Computed values

Formula & Symmetry & System & Method & Remark & Heat of formation [eV atom⁻¹] & measured \\
\hline
Na5Cl3Br2 & C2/m & - & MACE-MPA-0+D3(BJ) (machine-learned potential) & - & -1.95 & - \\
Cu$_4$AgNi & Cm, monoclinic & - & MACE-MPA-0 (machine-learned potential) & - & 0.09 & - \\
SnO$_2$ & P3$_2$21, trigonal & - & GGA-PBEsol & doubtful & -1.38 & SnO2 (rutile, P42/mnm): formation enthalpy = -138.8 kcal/mol \\
Ba$_4$SO$_3$ & Pm-3m, cubic & - & GGA-PBEsol & - & -2.32 & - \\
rhombohedral PbSiS3 & R3c, #161 & - & RPBE & doubtful: it includes the strain energy of another functional's geometry & -0.43 & - \\
tetragonal WO$_3$ & P4/ncc, tetragonal & - & vdW-DF-cx & doubtful: it includes the strain energy of another functional's geometry & -2.28 & WO3 (P21/c): formation enthalpy = -195.7 kcal/mol (298 K) \\
Ti$_3$HfSi$_2$Ge$_2$ & Fmmm, orthorhombic & - & GGA-PBEsol & - & -0.54 & - \\
Ti$_2$FeP$_2$Cl$_2$ & Cm, monoclinic & - & PET-OMat-S (machine-learned potential) & - & -0.90 & - \\
CaZn5 & P6/mmm & - & revPBE & doubtful: it includes the strain energy of another functional's geometry & -0.18 & formation enthalpy = -33 kcal/mol (hexagonal, 298 K) \\
AlIn$_2$Se$_3$ & - & two-dimensional (2D) nanosheet & GGA-PBE & doubtful: it includes the strain energy of another functional's geometry & -0.59 & - \\
GaAl$_2$P$_2$As & P3m1, trigonal & - & SCAN & doubtful: it includes the strain energy of another functional's geometry & -0.60 & - \\
Cd$_4$Te$_3$S & P-43m, cubic & - & PBEsol+D3(BJ) & - & -0.35 & - \\
ZrTi2Ta2N5 & Immm & - & AM05 & - & -1.72 & - \\
Mg$_2$Rb$_2$Br$_3$I$_3$ & P-6m2, hexagonal & - & PET-OMat-S (machine-learned potential) & - & -1.54 & - \\
Ni$_9$PtFe$_2$ & P4/mmm, tetragonal & - & GGA-PBEsol & - & -0.07 & - \\
MgZn4CdO6 & C2 & - & revPBE+D3(BJ) & doubtful: it includes the strain energy of another functional's geometry & -1.47 & - \\
ZnGe$_2$O$_5$ & Cmcm, orthorhombic & - & SevenNet-l3i5 (machine-learned potential) & - & -1.50 & - \\
Ti$_4$Sr$_2$PbBaO$_{12}$ & P4/mmm, tetragonal & - & AM05 & doubtful: it includes the strain energy of another functional's geometry & -2.92 & - \\
Cd$_3$SrF$_8$ & Pm-3m, cubic & - & PET-MAD-S 1.6 (machine-learned potential) & - & -2.94 & - \\
Co$_3$ZnBr$_8$ & - & two-dimensional (2D) nanosheet & r²SCAN & - & -0.85 & - \\
TiZrPb$_2$O$_6$ & I4mm, tetragonal & - & MS2 & doubtful: it includes the strain energy of another functional's geometry & -2.42 & - \\
VMn & Pm-3m, cubic & - & GGA-PBE & doubtful: it includes the strain energy of another functional's geometry & -0.24 & - \\
Cd$_3$Zn$_2$MgO$_6$ & P3m1, trigonal & - & r²SCAN & doubtful: it includes the strain energy of another functional's geometry & -1.55 & - \\
ReMoV$_2$S$_8$ & - & two-dimensional (2D) nanosheet & rev-vdW-DF2 & - & -0.95 & - \\